First-principles data

CaCdAsH (space group P6_3mc, no. 186)
functional: PBEsol+D3(BJ)-ATM
elastic constant C13: 32.72 GPa
elastic constant C33: 82.59 GPa
elastic constant C44: 41.52 GPa
Poisson's ratio (Hill average): 0.230
longitudinal speed of sound in a polycrystal: 4.565 km/s
transverse speed of sound in a polycrystal: 2.704 km/s

Mg2ZnAs2 (space group P3m1, no. 156)
functional: PBEsol on HSE06 bands+SOC
electron mobility at 300 K (mean over directions): 275.4 cm²/(V s)
electron mobility at 300 K (in the basal plane): 268.8 cm²/(V s)
electron mobility at 300 K (along c): 288.7 cm²/(V s)
hole mobility at 300 K (mean over directions): 114.5 cm²/(V s)
hole mobility at 300 K (in the basal plane): 57.12 cm²/(V s)
hole mobility at 300 K (along c): 229.4 cm²/(V s)

B2 CoGa (space group Pm-3m), +2% uniaxial strain along [001], other dimensions held
functional: LAK
remark: doubtful: the average over energy may be far from the value at the Fermi level itself, and can even change the other way
density of states within about 0.2 eV of the Fermi level: 0.602 states/eV per atom
mean Fermi velocity: 2.410 10⁵ m/s

TaVTi4Ga2 (space group I4/mmm, no. 139), +2% biaxial strain in the (001) plane
functional: LDA
density of states within about 0.2 eV of the Fermi level: 1.415 states/eV per atom
spin polarisation near the Fermi level: -16.66 %
largest spin moment on one atom: 0.702 μB

WPd2 (space group Immm, no. 71), +2% biaxial strain in the (001) plane
functional: HSEsol
volume: 14.8 Å³ per atom

Ni2AgGe (space group P4/mmm)
functional: rVV10
volume: 13.8 Å³ per atom

KLi3TiS4 (space group P-43m)
functional: r2SCAN
formation energy: -1.56 eV per atom

Be8SeO7 (space group P3m1, no. 156)
functional: PBEsol
volume: 8.0 Å³ per atom

Ti2Pt2GeSi (space group P-4m2, no. 115)
functional: r2SCAN
hole mass (harmonic mean over directions): 0.655 m_e

Ag2ZnSiO4 (space group I-4, no. 82)
functional: r2SCAN
formation energy: -1.60 eV per atom

AuInI4 (space group I-4, no. 82)
functional: MACE-MPA-0 (machine-learned potential)
bulk modulus: 3 GPa

MgHgZn2O4 (space group P3m1)
functional: HSE03
calculated smallest direct gap: 0.801 eV
hole mass (harmonic mean over directions): 0.954 m_e

Na2Fe2OS2 (space group I4/mmm, no. 139)
functional: PBEsol
remark: without LO-TO splitting
highest zone-center phonon frequency: 547 cm⁻¹

K2MgI4 (space group I4/mmm, no. 139)
functional: TASK
calculated smallest direct gap: 4.972 eV

L12 MnNi3 (space group Pm-3m), -2% uniaxial strain along [001]
functional: LDA
density of states within about 0.2 eV of the Fermi level: 1.324 states/eV per atom
mean Fermi velocity: 2.124 10⁵ m/s
spin polarisation near the Fermi level: 17.52 %
largest spin moment on one atom: 3.035 μB
experiment: unstrained MnNi3 (Pm-3m): ordered moment 3.2 μB (for Mn, ordered alloy)

Ag5Cu (space group P4/mmm, no. 123)
functional: WC
density of states within about 0.2 eV of the Fermi level: 0.274 states/eV per atom